First-principles data

| Crystal | Symmetry | Theory | Remark | Enthalpy of mixing ΔH_mix from the P321 end members Pb₂BO₃Br and Ba₂BO₃Br [meV atom⁻¹] |
|---|---|---|---|---|
| PbBaBO₃Br | P3 | LDA | doubtful: the cell and its end members may not have kept one structure | -34.78 |